Calculated properties

alpha-silver gallate | AFQMC | cohesive energy per atom 4.247 eV atom⁻¹
MgZnO2 (P3m1), 1 + 1 superlattice | AFQMC | cohesive energy per atom 4.453 eV atom⁻¹